compound; case; method; remark; transition level above valence band of Al0.25Ga0.75N (0/-1) [eV]
interstitial H near the interface of Si3N4 on the polar faces of Al0.25Ga0.75N; 3.6 Å into the Al0.25Ga0.75N from interface 1, the metal face, (0001), of Al0.25Ga0.75N against Si3N4, bonded to 1 N at charge +1, bonded to 1 Al + 2 Ga at charge -1; HISS; "one site in one model; a metastable level in HSE06; the H stays a proton, with its electrons on the stack's own atoms; its depth differs with its charge; the same calculation in HSE06 missed its lab check"; 2.97